First-principles data

Compound, Space group, Case, Method, Remark, Result
InGaAl5P7, R3m, "neutral Al vacancy (site 4 of 5), 42-atom cell", DFT (LDA), doubtful, total magnetization of the cell 0.989 μ_B
Ge13Si3, Cm, "Mn substituting for Si (site 2 of 3), 1 in 12", DFT (r2SCAN), "doubtful: the moment doesn't fit the electron count, so bands are partly filled on this k-mesh", total magnetization of the cell 3.214 μ_B; largest atomic spin magnetic moment 3.716 μ_B